According to HSE06, TlHF₂ (P6₃/mmc, no. 194) (remark: doubtful: two programs disagree under PBEsol) has a polycrystalline shear wave velocity of 0.851 km/s and an elastic-constant Debye temperature T_D of 105.2 K.
At the r2SCAN level, Nb₅CoZn₄ (P4/mmm, no. 123) shows a polycrystalline shear wave velocity of 2.876 km/s and an elastic-constant Debye temperature T_D of 382.7 K.
At the PET-OMat-S (machine-learned potential) level, Cd₂HgZnSe₄ (Imm2, no. 44) shows a polycrystalline shear wave velocity of 1.703 km/s and an elastic-constant Debye temperature T_D of 186.2 K.
At the HSE06 level, Sr₂AuAl (Amm2, no. 38) shows a polycrystalline shear wave velocity of 1.594 km/s and an elastic-constant Debye temperature T_D of 166.9 K.
At the r2SCAN level, MnCu14Ge (P4/mmm) shows a polycrystalline shear wave velocity of 2.297 km/s and an elastic-constant Debye temperature T_D of 337.3 K.
At the HSE06 level, GdPt₃Ge (P4mm, no. 99) (on the lattice of ScPt3Ge) shows a polycrystalline shear wave velocity of 2.138 km/s and an elastic-constant Debye temperature T_D of 271.3 K.
According to PBEsol, CeCo2Al3 (P6/mmm) has a polycrystalline shear wave velocity of 3.178 km/s and an elastic-constant Debye temperature T_D of 423.0 K.
At the r2SCAN level, In3AlP3As (Pmm2) shows a polycrystalline shear wave velocity of 2.862 km/s and an elastic-constant Debye temperature T_D of 325.0 K.
According to rVV10, C₄H₄I₂ZnN₂ (Imma, no. 74) has a polycrystalline shear wave velocity of 1.516 km/s and an elastic-constant Debye temperature T_D of 204.7 K.
According to r2SCAN, La2YIn3Se6 (C2/m) has a polycrystalline shear wave velocity of 1.938 km/s and an elastic-constant Debye temperature T_D of 205.0 K.
At the PET-OMat-S (machine-learned potential) level, Ta₅VRhNi (P1, no. 1) (P1 order with 58% unlike pairs) shows a polycrystalline shear wave velocity of 2.488 km/s and an elastic-constant Debye temperature T_D of 327.0 K.
At the r2SCAN level, CrNiCo₄Al₂ (R3̄m, no. 166) shows a polycrystalline shear wave velocity of 3.664 km/s and an elastic-constant Debye temperature T_D of 543.2 K.